| crystal | case | theory | shortest W-C distance (center to ligand) [Å] | longest W-C distance (center to ligand) [Å] | smallest C-W-C angle [degrees] | largest C-W-C angle [degrees] | smallest C-W-vtms angle [degrees] | largest C-W-vtms angle [degrees] |
|---|---|---|---|---|---|---|---|---|
| gaseous W(vtms)(CO)4 | name: tetracarbonyl(vinyltrimethylsilane)tungsten | ωB97X-D3(BJ) | 1.956 | 2.351 | 84 | 167 | 94 | 174 |